1. monoclinic Pb2MgZn3S6 [Pm], using the Cd2MgZn3S6 cell parameters: vdW-DF-C09 directionally averaged hole effective mass (harmonic mean) 0.555 m0
2. W4S6TeSe [P1]: HSE06+D3(BJ) computed smallest direct gap 2.025 eV
3. EuAuBi [P63/mmc], on the lattice of EuCuBi: HSE06 D(E) averaged from about 0.2 eV below to about 0.2 eV above E_F 0.065 states/eV per atom, spin polarization around the Fermi energy 77.03 %, largest local spin magnetic moment μ_spin 6.715 Bohr magnetons
4. orthorhombic Ba3Mn2O5 [Immm]: PBEsol enthalpy of formation -2.22 eV/atom